YScGa2O6 (space group P2_1/c, monoclinic), -2% biaxial strain in the (001) plane by DFT-PBEsol => longest O–X distance (X = first-shell neighbor) 2.230 angstrom, strain perpendicular to the (001) plane 2.676 %
MnCd3 (space group P4/mmm, tetragonal) by DFT-PBEsol => atomic volume 18 Å³ per atom
TiSi4C5 (space group R3m, rhombohedral) by DFT-PBE => conduction-band effective mass 0.99 mₑ
Ge3Hf3N8 (space group Pm, monoclinic) by PET-OMat-S (machine-learned potential) => frequency of the lowest Γ-point optical mode (negative values denote imaginary frequencies) -98.11 cm⁻¹
Cu3Se2 (space group P-42_1m, tetragonal), +2.25% biaxial strain in the (001) plane by PET-OMat-S (machine-learned potential) => strain energy per atom 4.925 meV atom⁻¹, mean biaxial stress (tension positive) 1.941 GPa
TiSiC2 (space group P6_3mc, hexagonal), -2% biaxial strain in the (0001) plane by DFT-PBE (remark: without LO-TO splitting) => highest Γ-point phonon frequency 796 cm⁻¹
ZrPt2Se6 (space group P-3m1, trigonal) by PBE+D3(BJ) => atomic volume 21 Å³ per atom
Sn2Ge3Pb3 (space group P3m1, trigonal) by LAK (remark: doubtful) => mean density of states in a window of roughly ±0.2 eV centred on E_F 0.183 states/eV per atom
Ga4Sb3P (space group P-43m, cubic) by WC => computed VBM–CBM gap 0.0 eV
Zr4TiN5 (space group C2/m) by PET-OMat-S (machine-learned potential) => formation enthalpy -1.8 eV per atom
Nb3IrSi4 (space group Pm) by DFT-PBEsol => mean bond length between the Nb site and its 7 nearest neighbours 2.635 angstrom
SnGeBi4Te8, freestanding sheet, +0.75% uniaxial strain in its plane, at right angles to a shortest lattice vector by HSE06@PBE => computed VBM–CBM gap 1.0 eV
Ba2AuSbSe4 (space group Pmmm) by DFT-PBEsol => formation enthalpy -0.9 eV per atom
AlBN2 (space group Cm, monoclinic) by DFT-PBE => computed smallest direct gap 2.905 eV
CdHgSSe (space group R3m, rhombohedral), +1.6% uniaxial strain along [0001] by DFT-PBEsol => atomic volume 27 Å³ per atom
ZrNb7N8 (space group Pmmm, orthorhombic) by DFT-PBEsol => mass density 8.325 g/cm3, average nearest-neighbor distance ⟨d_NN⟩ 2.184 angstrom, lattice constant a 3.112 angstrom, cell parameter along the b axis 6.226 angstrom, length of lattice vector c 8.788 angstrom, mean bond length between the Zr site and its 6 nearest neighbours 2.221 angstrom